DFT results

According to DFT (r2SCAN), an Al substitutional on Zn (AlZn) in CoPdZnO4 (space group Imma) (1 in every 4 substituted) has a density of states within about 0.4 eV of the Fermi level of 0.263 states/eV per atom, a spin polarisation near the Fermi level of -43.13 %, a net spin moment of the cell of 7.332 μB and a largest spin moment on one atom of 2.718 μB. According to BEEF-vdW, a (0001) slab of IrZnIn2 (space group P6_3/mmc) (8.6 Å slab) (remark: doubtful: it includes the strain energy of another functional's geometry) has a surface energy of 0.78 J/m².